Computed values

Q: What does RPBE//r2SCAN+rVV10 give for the reaction H2(g) + Cl* → H* + HCl(g) (exchange with a surface group; the molecule's H atom bonds to the surface group's Cl atom, and the rest of the molecule stays on the surface) at a surface Ga atom on otherwise clean GaAs(111)A with the 2×2 reconstruction (neighbouring As site occupied by H, cell area 1.66 nm²) (remark: not checked against measurements)?
A: The adsorption energy before reaction (negative if bound) is 0.03 eV, the reaction energy (from the separated reactants to the separated products) is 1.02 eV, the reaction energy (from the separated reactants to the adsorbed products, before desorption) is 1.00 eV and the desorption energy of the gaseous product is 0.03 eV.